Computed values

MoO2I2(ads) → MoO2I(ads) + I(ads) on Mo(110) at a Si precoverage of 10.7 nm⁻², A = 1.12 nm²
functional: optB88-vdW//rev-vdW-DF2
remark: the same calculation in rev-vdW-DF2 missed its lab check on clean surfaces' barriers; no saddle, and the path may rise further; a reactant or product has no intact minimum
highest energy on the proposed pathway, relative to the vapor-phase reactant: -3.09 eV

Rh(100): SiH3OC(CH3)(CHC(CH3)(O))* -> SiH2OC(CH3)(CHC(CH3)(O))* + H*
functional: r²SCAN+rVV10//rev-vdW-DF2
remark: the same calculation in rev-vdW-DF2 missed its lab check; it probably has a faster way to split; no saddle, as the path falls straight to the products; a reactant or product has no intact minimum; further bonds break past the saddle
highest energy on the proposed pathway, relative to the vapor-phase reactant: -1.35 eV

the reaction Co(CO)3(NO)* → Co(CO)2(NO)* + CO* on Co/Si-terminated CoSi(100) precovered with 3.4 CO per nm², 1.17 nm² cell
functional: r²SCAN+rVV10//rev-vdW-DF2
remark: the same calculation in rev-vdW-DF2 missed its lab check on clean surfaces' barriers; no saddle, as the path falls straight to the products; the slab's lower magnetic state isn't used; further bonds break past the saddle
highest energy on the proposed pathway, relative to the vapor-phase reactant: -2.43 eV

Al(CH3)2Cl* dissociation to Al(CH3)Cl* + CH3* on Rh-precovered RhAl(110) (Al/Rh termination, 15.8 Rh adatoms nm⁻²), A = 1.01 nm²
functional: optB88-vdW//rev-vdW-DF2
remark: the same calculation in rev-vdW-DF2 missed its lab check on clean surfaces' barriers; no saddle, as the path falls straight to the products; the top lies below the separated reactants or products
highest energy on the proposed pathway, relative to the vapor-phase reactant: -2.44 eV

surface reaction Al(CH3)2Cl(a) → Al(CH3)Cl(a) + CH3(a) on Al-terminated Al3Ta(110) with Cl preadsorbed at 8.6 atoms nm⁻², A = 1.4 nm²
functional: RPBE//rev-vdW-DF2
remark: the layer has a lower arrangement that the search missed; the surface itself rearranges; may include a further rebuilding of the surface; no saddle, and the path may rise further
highest energy on the proposed pathway, relative to the vapor-phase reactant: 2.67 eV

the reaction Si2H6* → SiH3SiH2* + H* on Si-terminated NbSi2(10-12) precovered with 5.2 I per nm², 1.53 nm² cell
functional: rev-vdW-DF2
remark: this method missed its lab check on clean surfaces' barriers; the layer rearranges into a higher form than its reference, and a lower one may exist; any barrier to entering the layer is left out; no saddle, as the path falls straight to the products; the top lies below the separated reactants or products
highest energy on the proposed pathway, relative to the vapor-phase reactant: -0.47 eV

reaction NiCp(NO)* → Ni(NO)* + (Cp)* on Al-terminated NiAl(100)
functional: r²SCAN+rVV10//rev-vdW-DF2
remark: the same calculation in rev-vdW-DF2 missed its lab check; it probably has a faster way to split; no saddle, and the path may rise further
highest energy on the proposed pathway, relative to the vapor-phase reactant: -3.77 eV

bond scission in SiBr2I2* yielding SiBr2I* + I* on Si-terminated TiSi(210) (axes chosen so that b < c < a)
functional: r²SCAN+rVV10//rev-vdW-DF2
remark: the same calculation in rev-vdW-DF2 missed its lab check; it probably has a faster way to split; no saddle, as the path falls straight to the products; further bonds break past the saddle
highest energy on the proposed pathway, relative to the vapor-phase reactant: -1.94 eV

loss of one H atom from adsorbed SiH4 to the Co/Si-terminated CoSi2(110) surface, leaving SiH3* and H*
functional: optB88-vdW//rev-vdW-DF2
remark: the same calculation in rev-vdW-DF2 missed its lab check; it probably has a faster way to split; no saddle, as the path falls straight to the products; a reactant or product has no intact minimum
highest energy on the proposed pathway, relative to the vapor-phase reactant: -0.23 eV

reaction AlH(CH3)2* → AlH(CH3)* + CH3* on Al-terminated RuAl(100) precovered with 3.1 (Cp) per nm², A = 1.61 nm²
functional: r²SCAN+rVV10//rev-vdW-DF2
remark: the same calculation in rev-vdW-DF2 missed its lab check on clean surfaces' barriers; any barrier to entering the layer is left out; no saddle, and the path may rise further
highest energy on the proposed pathway, relative to the vapor-phase reactant: -0.68 eV

bond-breaking step O3* → O2* + O* on oxygen-precovered iridium (111), 5.8 O nm⁻², A = 1.03 nm²
functional: r²SCAN+rVV10//rev-vdW-DF2
remark: the same calculation in rev-vdW-DF2 missed its lab check on clean surfaces' barriers; any barrier to entering the layer is left out; no saddle was found on the path
highest energy on the proposed pathway, relative to the vapor-phase reactant: -2.87 eV

SiHCl3(ads) → SiCl3(ads) + H(ads) on TiSi2(111) (C54 phase, Si termination, Ti precoverage 17.6 nm⁻²), A = 1.36 nm²
functional: optB88-vdW//rev-vdW-DF2
remark: the same calculation in rev-vdW-DF2 missed its lab check on clean surfaces' barriers; the program warned about an electronic state; no saddle, as the path falls straight to the products; a reactant or product has no intact minimum; further bonds break past the saddle
highest energy on the proposed pathway, relative to the vapor-phase reactant: -0.52 eV